Within EAM (force field), Cu3Pt3Co (R3m, rhombohedral) is found to have a bulk modulus of 174 GPa.
Within PBEsol, BiNbZr6 (Amm2, orthorhombic) is found to have a bulk modulus of 104 GPa.
Zn6Cd6S9TeSe2 (P31m, trigonal) was studied in MACE-MPA-0 (machine-learned potential), where its bulk modulus equals 53 GPa.
Within PBEsol, Sn3Ir2 (C2/c, monoclinic) is found to have a bulk modulus of 119 GPa.
Within SevenNet-l3i5 (machine-learned potential), Ag2Cu3AuI8 (C2) is found to have a bulk modulus of 7 GPa.
Within PET-MAD-S 1.6 (machine-learned potential), Ti2Se3 (R-3, rhombohedral) is found to have a bulk modulus of 66 GPa.
Al5NiCoTi4 (Pm, monoclinic) was studied in EAM (force field) (remark: doubtful: it relaxed to a cell whose proportions differ from the given one's by over 8%), where its bulk modulus equals 63 GPa.
ordered AlAs0.75Sb0.25 (Cm, monoclinic) was studied in PET-OMAD-S+D3(BJ) (machine-learned potential), where its bulk modulus equals 67 GPa.
Within PBEsol, Cd2Mg2S3Se (Amm2, orthorhombic) is found to have a bulk modulus of 57 GPa.
Zn2Cu4SiGeS4Te4 (Amm2, orthorhombic) was studied in PET-MAD-S 1.6 (machine-learned potential), where its bulk modulus equals 65 GPa.
Within PBEsol, TaTlF6 (Fm-3m, cubic) is found to have a bulk modulus of 15 GPa.
Within Stillinger-Weber (force field), Cd5HgS3Se3 (Cm) is found to have a bulk modulus of 58 GPa.